{"compound": "molybdenum vacancy on the (111) face of body-centered cubic molybdenum", "system": "larger periodic cell containing 135 sites, ideal bulk-truncated surface", "method": "PBEsol", "remark": "not checked against measurements; this ideal face wouldn't be stable in equilibrium", "formation energy relative to the bulk [eV]": 0.46}
{"compound": "gaseous Si(NH2)(NMe2)", "system": "name: amido(dimethylamido)silicon", "method": "ωB97M-V//ωB97X-D3(BJ)", "E(cation//cation) − E(cation//neutral) [eV]": -0.57}
{"compound": "tetragonal (P42/nmc) HfO2 with uncompensated vacancies on 3.12% of the O sites", "system": "stress-free, Hf32O62 cell", "method": "PBEsol", "remark": "not checked against measurements", "shortest edge length of the pseudo-cubic unit cell [Å]": 5.038, "length of the middle pseudocubic axis [Å]": 5.038, "longest edge of the pseudocubic cell [Å]": 5.160}
{"compound": "m-HfO₂(001) on a-SiO₂", "system": "O atom (bonded to 1 Si at 1.59 Å and 1 Hf at 2.01 Å with an angle of 142°; 1.3 Å from the defect's centre; 0.4 Å into the amorphous SiO2 from the interface) at an O vacancy (charge +2; 0.2 Å into the monoclinic HfO2 from the interface) in a stack", "method": "HSE06 ΔSCF", "remark": "atoms' shifts narrowly missed their lab check; one small model of the interface; includes a wider rearrangement of the stack; atoms move off their sites; the defect has rebonded away from its first site; not converged with the cell's size", "ΔEB(O 1s) relative to the same atom in the defect-free system [eV]": 0.24}
{"compound": "Ti-substituted Hf₀.₅Zr₀.₅O₂ (monoclinic, P21/c) with a Ti cation fraction of 18.8%", "system": "stress-free, Hf₁₃Zr₁₃Ti₆O₆₄ SQS supercell, one configuration", "method": "r²SCAN+rVV10", "effective coordination number (ECN) of O": 3.3, "average bond distance of O to its bonded neighbors [Å]": 2.103}
{"compound": "AlHf", "space_group": "Cmcm", "system": "Al vacancy", "method": "PBEsol + dilute-defect thermodynamics with r²SCAN vibrations", "remark": "the same calculation in r2SCAN missed its lab check on diffusion in compounds", "log₁₀ of the thermal-equilibrium defect concentration per lattice site at 400 °C at exact stoichiometry": -15.8, "base-10 logarithm of the equilibrium number of defects per lattice site at 400 °C in off-stoichiometric material with 0.2 at.% excess aluminum": -18.6, "base-10 logarithm of the equilibrium number of defects per lattice site at 400 °C in off-stoichiometric material with 0.2 at.% excess hafnium": -13.0}
{"compound": "unsupported (100) nanosheet comprising 6 cationic layers of orthorhombic Pca21-ZrO₂", "system": "biaxially strained by +3%, bare surfaces, polar axis [001]", "method": "r²SCAN+rVV10", "remark": "not checked against measurements; it may have no barrier to the lower form; only metastable", "average cation Bader charge in cation layer 1 (counted from the surface with the higher vacuum level) [e]": 2.60, "average cation Bader charge in cation layer 2 (counted from the surface with the higher vacuum level) [e]": 2.66, "average cation Bader charge in cation layer 3 (counted from the surface with the higher vacuum level) [e]": 2.68, "average cation Bader charge in cation layer 4 (counted from the surface with the higher vacuum level) [e]": 2.69, "average cation Bader charge in cation layer 5 (counted from the surface with the higher vacuum level) [e]": 2.68, "average cation Bader charge in cation layer 6 (counted from the surface with the higher vacuum level) [e]": 2.58}
{"compound": "amorphous In-Ga-Zn-O (In:Ga:Zn = 2:1:2)", "system": "14 Ga atoms, undefected host, quenched structure no. 4", "method": "r²SCAN with semicore states", "remark": "such values missed their lab check; a learned potential made the glass", "mean absolute ⁷¹Ga quadrupolar coupling constant C_Q over all sites [MHz]": 17.3, "mean absolute ⁷¹Ga C_Q of the 10 GaO4 sites [MHz]": 17.3, "mean absolute ⁷¹Ga C_Q of the 3 GaO5 sites [MHz]": 18.2}